Calculated properties

- AlMnPd6 (P4/mmm, tetragonal): HSE06 (remark: doubtful) volume 14.8 Å³/atom